[EAM (force field)] Pd4Ag5 (space group Immm, No. 71): Voigt–Reuss–Hill shear modulus = 38.42 GPa, Hill-averaged Young's modulus = 105.2 GPa, VRH Poisson's ratio = 0.369, polycrystalline longitudinal sound velocity = 4.065 km s⁻¹, polycrystalline shear wave velocity = 1.850 km s⁻¹, Debye temperature ΘD from the average sound velocity = 247.1 K
[SevenNet-l3i5 (machine-learned potential)] Sc3Rh2Ag3 (space group P-62m, No. 189): Voigt–Reuss–Hill shear modulus = 25.74 GPa, Hill-averaged Young's modulus = 71.09 GPa, elastic tensor component C11 = 153.9 GPa, elastic tensor component C12 = 90.21 GPa, elastic tensor component C13 = 74.87 GPa, elastic tensor component C33 = 121.1 GPa
[PET-OMat-S (machine-learned potential)] Ba2LuGaAu2Te6 (space group C2/m, No. 12): Voigt–Reuss–Hill shear modulus = 13.55 GPa, Hill-averaged Young's modulus = 35.77 GPa, VRH Poisson's ratio = 0.320, polycrystalline longitudinal sound velocity = 2.630 km s⁻¹, polycrystalline shear wave velocity = 1.353 km s⁻¹, Debye temperature ΘD from the average sound velocity = 143.0 K
[PET-OMat-S (machine-learned potential)] Ba2RuFeO6 (space group Fm-3m, No. 225): Voigt–Reuss–Hill shear modulus = 79.38 GPa, Hill-averaged Young's modulus = 201.1 GPa, elastic tensor component C11 = 225.1 GPa, elastic tensor component C12 = 102.8 GPa, elastic tensor component C44 = 94.52 GPa, VRH Poisson's ratio = 0.267
[MACE-MPA-0 (machine-learned potential)] La2Cd2Ge (space group Cmcm, No. 63): Voigt–Reuss–Hill shear modulus = 20.63 GPa, Hill-averaged Young's modulus = 54.13 GPa, VRH Poisson's ratio = 0.312, polycrystalline longitudinal sound velocity = 3.355 km s⁻¹, polycrystalline shear wave velocity = 1.755 km s⁻¹, Debye temperature ΘD from the average sound velocity = 191.3 K
[SevenNet-0 (machine-learned potential)] CuCoP2O7 (space group C2, No. 5): Voigt–Reuss–Hill shear modulus = 26.99 GPa, Hill-averaged Young's modulus = 73.21 GPa, VRH Poisson's ratio = 0.356, polycrystalline longitudinal sound velocity = 5.491 km s⁻¹, polycrystalline shear wave velocity = 2.594 km s⁻¹, Debye temperature ΘD from the average sound velocity = 388.9 K
[SevenNet-0 (machine-learned potential)] Li2Ga2O3Te (space group C2, No. 5): Voigt–Reuss–Hill shear modulus = 15.95 GPa, Hill-averaged Young's modulus = 42.81 GPa, VRH Poisson's ratio = 0.342, polycrystalline longitudinal sound velocity = 4.181 km s⁻¹, polycrystalline shear wave velocity = 2.049 km s⁻¹, Debye temperature ΘD from the average sound velocity = 261.6 K
[MACE-MPA-0 (machine-learned potential)] RhCo2Ir9 (space group P4/mmm, No. 123): Voigt–Reuss–Hill shear modulus = 201.4 GPa, Hill-averaged Young's modulus = 509.3 GPa, elastic tensor component C11 = 576.3 GPa, elastic tensor component C12 = 256.6 GPa, elastic tensor component C13 = 252.3 GPa, elastic tensor component C33 = 566.5 GPa